ordinary In–O bond near the interface between the Al₂O₃ film and the cation-terminated In₀.₅Ga₀.₅As(001) surface, 0.5 Å into the amorphous Al2O3 from interface 1, the upper cation-terminated (001) face of In0.5Ga0.5As against Al2O3, total charge 0, reaction: In-O + H2O → In-OH + H-O; r²SCAN (remark: one path at one site in one model; the products have a lower arrangement; only H's modes are counted, with one too many at the saddle; not checked against measurements); forward-barrier shift from zero-point motion with hydrogen -0.006 eV; zero-point energy contribution to the forward reaction barrier for deuterium -0.005 eV; ΔZPE‡_rev (H) 0.022 eV; ZPE correction to the reverse activation energy (D) 0.016 eV; ZPE correction to the reaction energy (H) -0.029 eV; ΔZPE of reaction for D -0.020 eV
defect-free O site near the interface of a-Al₂O₃ on the SnO(001) surface, 3.8 Å into the amorphous Al2O3 from interface 2, total charge +1, reaction: O-H → H on another O, sought towards the channel's middle; r2SCAN+rVV10 (remark: one path at one site in one model; only H's modes are counted; not checked against measurements); forward-barrier shift from zero-point motion with hydrogen -0.122 eV; zero-point energy contribution to the forward reaction barrier for deuterium -0.086 eV; ΔZPE‡_rev (H) -0.121 eV; ZPE correction to the reverse activation energy (D) -0.086 eV; ZPE correction to the reaction energy (H) -0.001 eV; ΔZPE of reaction for D -0.001 eV
near-interface O vacancy in Si₄O₅N₂/Si(001), 0.8 Å into the amorphous Si4O5N2 from interface 1, total charge 0, reaction: among the atoms of Si-Si + HF, a step that breaks F-H and forms Si-F and Si-H; r²SCAN (remark: one path at one site in one model; a more direct path may be much lower; an end point may not be fully relaxed; may include a change elsewhere in the stack; more than one step, with one saddle converged; the path dips below its end; the products have a lower arrangement; only H's modes are counted; not checked against measurements); forward-barrier shift from zero-point motion with hydrogen -0.052 eV; zero-point energy contribution to the forward reaction barrier for deuterium -0.037 eV; ΔZPE‡_rev (H) -0.014 eV; ZPE correction to the reverse activation energy (D) -0.010 eV; ZPE correction to the reaction energy (H) -0.038 eV; ΔZPE of reaction for D -0.027 eV
V_N near the SiO₂/GaN interface on the polar faces of GaN, 0.7 Å into the GaN from interface 2, the N face, (000-1), of GaN against SiO2, total charge +2, reaction: H in the N vacancy → the vacancy + H on a nearby anion; r²SCAN (remark: one path at one site in one model; may include a change elsewhere in the stack; only H's modes are counted; not checked against measurements); forward-barrier shift from zero-point motion with hydrogen -0.059 eV; zero-point energy contribution to the forward reaction barrier for deuterium -0.042 eV; ΔZPE‡_rev (H) -0.161 eV; ZPE correction to the reverse activation energy (D) -0.114 eV; ZPE correction to the reaction energy (H) 0.102 eV; ΔZPE of reaction for D 0.072 eV
O_3≡Si• defect near the SiO₂/Si(001) interface (model 2), 2.6 Å into the amorphous SiO2 from interface 1, total charge 0, reaction: Si• + H2O → Si-OH + H; r²SCAN (remark: one path at one site in one model; the bonds that change differ from those named; the products have a lower arrangement; only H's modes are counted; not checked against measurements); forward-barrier shift from zero-point motion with hydrogen -0.219 eV; zero-point energy contribution to the forward reaction barrier for deuterium -0.155 eV; ΔZPE‡_rev (H) 0.012 eV; ZPE correction to the reverse activation energy (D) 0.009 eV
a Si dangling bond (backed by two Si and one O) near the interface of HfSiO4 on Si(001), 0.6 Å into the Si from interface 2, the lower (001) face of Si against HfSiO4, total charge 0, reaction: Si-H + H2O → Si-OH + H2; r²SCAN (remark: one path at one site in one model; only H's modes are counted; not checked against measurements); forward-barrier shift from zero-point motion with hydrogen -0.187 eV; zero-point energy contribution to the forward reaction barrier for deuterium -0.132 eV; ΔZPE‡_rev (H) -0.044 eV; ZPE correction to the reverse activation energy (D) -0.031 eV; ZPE correction to the reaction energy (H) -0.143 eV; ΔZPE of reaction for D -0.101 eV
O(Hf)2 dangling-bond defect near the a-HfO₂/ML-MoS₂ interface, 1.2 Å into the amorphous HfO2 from interface 1, total charge 0, reaction: O-H → bare O + H on a nearby anion; r2SCAN+rVV10 (remark: one path at one site in one model; the products have a lower arrangement; only H's modes are counted; not checked against measurements); forward-barrier shift from zero-point motion with hydrogen -0.132 eV; zero-point energy contribution to the forward reaction barrier for deuterium -0.094 eV; ΔZPE‡_rev (H) -0.143 eV; ZPE correction to the reverse activation energy (D) -0.101 eV; ZPE correction to the reaction energy (H) 0.010 eV; ΔZPE of reaction for D 0.007 eV
a Si dangling bond (backed by three Si) near the interface of Al2O3 on Si(001), 0.5 Å into the Si from interface 2, the lower (001) face of Si against Al2O3, total charge 0, reaction: Si-F + H2O → Si-OH + HF; r²SCAN (remark: one path at one site in one model; only H's modes are counted, with one too many at the saddle; not checked against measurements); forward-barrier shift from zero-point motion with hydrogen -0.063 eV; zero-point energy contribution to the forward reaction barrier for deuterium -0.045 eV; ΔZPE‡_rev (H) -0.018 eV; ZPE correction to the reverse activation energy (D) -0.013 eV; ZPE correction to the reaction energy (H) -0.045 eV; ΔZPE of reaction for D -0.032 eV
O vacancy in the interfacial region between an amorphous Al₂O₃ film and the ZnO(11-20) substrate, 2.1 Å into the amorphous Al2O3 from interface 1, total charge +2, reaction: H in the O vacancy + H on a nearby anion → the vacancy + H2; r²SCAN (remark: one path at one site in one model; only one step of a longer route, starting from an intermediate; the reactants have a lower arrangement; only H's modes are counted; not checked against measurements); forward-barrier shift from zero-point motion with hydrogen -0.132 eV; zero-point energy contribution to the forward reaction barrier for deuterium -0.093 eV; ΔZPE‡_rev (H) -0.061 eV; ZPE correction to the reverse activation energy (D) -0.043 eV; ZPE correction to the reaction energy (H) -0.071 eV; ΔZPE of reaction for D -0.050 eV
reaction Ru(CH2CHCHCH2)(PhEt)* → Ru(CH2CHCHCH)(PhEt)* + H* on Ru(0001) precovered with 3.8 NH per nm², 1.59 nm² cell, PhEt: ethylbenzene; rev-vdW-DF2; ΔZPE‡ (forward) -0.15 eV